DFT results

γ-Ba₄O₉Ta₂ in P6₃/m; HSEsol; computed largest energy gap near the Fermi level 5.641 eV; computed ε(lowest unoccupied) − ε(highest occupied) 5.641 eV
NiAs-type CuSn in P6₃/mmc; DFT-r2SCAN; D(E) averaged from about 0.4 eV below to about 0.4 eV above EF 0.287 states/eV per atom
As₂ScTh in P4/mmm; LDA (VWN) (remark: doubtful: it includes the strain energy of another functional's geometry); formation energy referenced to the Fm-3m phases of ThAs and ScAs 113.5 meV/atom
zinc-blende CGe, P incorporated on the Ge sublattice (P_Ge), 1 in 16; DFT-r2SCAN; computed largest energy gap near the Fermi level 1.855 eV; computed ε(lowest unoccupied) − ε(highest occupied) 0.000 eV
Sc4AlN5 in C2/m, neutral N vacancy (next to 2 Al and 4 Sc), 30-atom cell; DFT-PBE; average outward relaxation of the first-neighbor shell around the defect 0.081 Å; largest displacement of a host atom 0.121 Å
PtRh in P4/mmm; DFT-r2SCAN; D(E) averaged from about 0.4 eV below to about 0.4 eV above EF 1.540 states/eV per atom; free-carrier plasma energy averaged over all directions 9.092 eV; in-plane Drude plasma frequency 8.975 eV; c-axis Drude plasma frequency 9.320 eV; directionally averaged resistivity–mean free path product 3.360 10⁻¹⁶ Ω m²; ρ0λ within the basal plane 3.427 10⁻¹⁶ Ω m²
ordered Sn₀.₅Ge₀.₅S₁.₅Se₀.₅ in P3m1, neutral S-site vacancy (V_S) (site 3 of 3), 24-atom cell; PBE+D3(BJ); average outward relaxation of the first-neighbor shell around the defect 0.095 Å; largest displacement of a host atom 0.486 Å
SSe₃TaW in P3m1, Te incorporated on the S sublattice (Te_S), 1 in 4; DFT (LDA); D(E) averaged from about 0.4 eV below to about 0.4 eV above EF 0.358 states/eV per atom
(110) AgCs₂F₆Ga surface in Fm-3m, 9.5 Å film; PBE+D3; CBM depth below vacuum 3.72 eV
HfZr2CN2 in P-3m1, neutral C vacancy, 24-atom cell; DFT-PBEsol; D(E) averaged from about 0.4 eV below to about 0.4 eV above EF 0.286 states/eV per atom
NiP₂Zr in P4/nmm; DFT-PBE; average volume per atom 14.6 Å^3/atom
(010) C₃NbTa₂ surface in Immm, 4.5 Å film; DFT-r2SCAN; work function φ 3.19 eV
(110) BiCoTi surface in F-43m, 8.4 Å film; DFT (LDA); valence band maximum below the vacuum level 4.49 eV
PdPtSi₂ in Pmc2₁, neutral Pd antisite on the Si site (Pd_Si) (next to 4 Pd, 2 Pt and 2 Si), 32-atom cell, from the pure elements; DFT-PBE; energy of formation 0.27 eV
Ag₂Ni₃Sn₂ in C2/m; PET-OMat-S (machine-learned potential); Voigt–Reuss–Hill shear modulus 18.62 GPa; E_Hill 52.12 GPa; isotropic Poisson ratio (VRH) 0.400; vL (polycrystal) 3.611 km s⁻¹; transverse elastic wave velocity in the polycrystal 1.478 km s⁻¹; elastic Debye temperature θD 191.8 K
AlInGaPSb2 in C2221, (110) surface, 17.2 Å film; r²SCAN+rVV10 (remark: doubtful: it includes the strain energy of another functional's geometry); surface energy γ 0.81 J m-2